Simulation summary

[PBEsol+SOC] Fe2USi2 in I4/mmm: net moment = 0.02 μB per atom
[PBEsol] Cu5Ni4Co in C2/m, (110) surface, 10.1-Å-thick slab: net moment = 0.35 μB per atom
[r2SCAN] CaLaCo4P4 in P4/mmm, (101) surface, 10.6 Å film: net moment = 0.16 μB per atom
[PBEsol] Y3CeS6 in P2_1/m, (010) surface, 7.8-Å-thick slab: net moment = 0.10 μB per atom
[r2SCAN] Zn2Au3Ti in P4/mmm, (110) surface, 10.8-Å-thick slab: net moment = 0.21 μB per atom
[r2SCAN+rVV10] MnBr2 (manganous bromide) in P6_3mc: net moment = 1.67 μB per atom
[PBEsol] Fe in Fm-3m (remark: doubtful): net moment = 0.06 μB per atom [measured: Fe (Im-3m): saturation moment per atom 2.218 μB (0 K)]
[PBEsol] ReCsCl6, slab model of the (11-20) surface, ≈14-Å-thick layer with the outermost Cl substituted by I, indices in the ordered crystal's lattice basis: net moment = 0.25 μB per atom
[r2SCAN] LiUN2 in I41/amd, (001) surface, 13.8 Å film: net moment = 0.25 μB per atom
[HISS] Ni8N in Fm-3m, (111) surface, 16.4-Å-thick slab: net moment = 0.67 μB per atom
[optPBE-vdW] Cu3Ni2Pt in P3m1: net moment = 0.05 μB per atom
[LDA] Mn2Te3 in P6_3/mcm, (10-11) surface, 8.1-Å-thick slab: net moment = 1.29 μB per atom
[HSE06] Ni4PdCoB2 in Pm: net moment = 0.34 μB per atom
[HSE06] CoZnAg4Ba4O4Se4 in Cmmm: net moment = 0.17 μB per atom
[r2SCAN] CoRu3Mo2 in Cm: net moment = 0.26 μB per atom
[PBEsol] Ga2Co2Y in P4/nmm, (100) surface, 8.1-Å-thick slab: net moment = 0.10 μB per atom
[r2SCAN] Zn2Pu in Fd-3m: net moment = 1.81 μB per atom
[PBEsol] Ni2Sc3Mg2, slab model of the (110) surface, ≈11-Å-thick layer with the outermost Mg substituted by Cd, indices in the ordered crystal's lattice basis: net moment = 0.05 μB per atom
[r2SCAN] V3Ti5C2N2 in Cm, (010) surface, 10.2-Å-thick slab: net moment = 0.26 μB per atom
[PBEsol] TiCo2Al2 in R3m, (11-20) surface, 5.5 Å film (remark: doubtful: the cells may differ in a second way, such as a distortion that only some of them made, so their differences needn't come from the stated change): net moment = 0.15 μB per atom
[PBEsol+SOC] NpOs2Si2 in I4/mmm: net moment = 0.52 μB per atom
[r2SCAN] Ag3NiCo3Ru in P1: net moment = 1.04 μB per atom
[HSE06] InAl2Co3Ir3Hf3 in Imm2: net moment = 0.25 μB per atom
[PBEsol] Al5NiFe4 in P4/mmm: net moment = 0.23 μB per atom
[PBEsol] Rh2CoSb in I4/mmm, (100) surface, 7.9 Å film: net moment = 0.51 μB per atom
[SOGGA] AuCrHfSi2 in I-4m2: net moment = 0.44 μB per atom
[HSE06] CoLaSr in Cmcm, (100) surface, 7.8-Å-thick slab: net moment = 0.23 μB per atom
[PBEsol] CuNa2F4 in P2_1/c, (010) surface, 4.6-Å-thick slab: net moment = 0.14 μB per atom
[vdW-DF2] Ni2MnMgN in P4/mmm: net moment = 0.39 μB per atom
[EV93] PtCo3Fe in P2_1/m, (010) surface, 7.2-Å-thick slab: net moment = 1.76 μB per atom
[PBEsol] Ru3Cu2O8 in C2/m: net moment = 0.10 μB per atom
[SOGGA] Mn2YPN in Cmcm, (100) surface, 3.6-Å-thick slab: net moment = 1.64 μB per atom